Computed values

TaRuAs in F-43m, no. 216, -1.5% biaxial strain in the (111) plane by r²SCAN => lattice parameter a 5.910 Å, volumetric mass density 11.49 g/cc, mean nearest-neighbour (NN) spacing 2.550 Å, minimum distance from Ta to its nearest neighbors 2.549 Å, longest center-to-vertex distance in the Ta coordination polyhedron 2.591 Å, strain along the (111) plane normal 1.475 %
Zn2Si2P3As in C2, no. 5 by r²SCAN => lattice parameter a 11.87 Å, b lattice parameter 5.424 Å, cell parameter along the c axis 5.442 Å, volumetric mass density 3.774 g/cc, mean nearest-neighbour (NN) spacing 2.294 Å, β (conventional cell) 117.0 °
Ag2Al2STeSe2 in C2, no. 5, -1% biaxial strain in the (001) plane by r²SCAN => lattice parameter a 12.27 Å, b lattice parameter 5.947 Å, cell parameter along the c axis 6.123 Å, volumetric mass density 4.894 g/cc, mean nearest-neighbour (NN) spacing 2.410 Å, minimum distance from Ag to its nearest neighbors 2.543 Å
Sc3NiCu2 in Cmmm, no. 65, +3% biaxial strain in the (001) plane by r²SCAN => lattice parameter a 4.678 Å, b lattice parameter 13.98 Å, cell parameter along the c axis 3.118 Å, volumetric mass density 5.223 g/cc, mean nearest-neighbour (NN) spacing 2.780 Å, minimum distance from Cu to its nearest neighbors 2.812 Å